Calculated properties

Task: estimate the MS1 result for a (110) film of CdLu (~13 Å thick).
Answer: work function 3.8 eV

Task: estimate the r2SCAN+rVV10 result for a FeZn₂(001) slab (Cmcm) (d_slab = 10.5 Å).
Answer: work function 4.7 eV